First-principles data

Formula; Space group; System; Theory; DOS near EF (about ±0.4 eV) [states/eV per atom]
cadmium oxide CdO; No. 225; tellurium replacing cadmium (TeCd), 1 in 16; DFT (r2SCAN); 0.067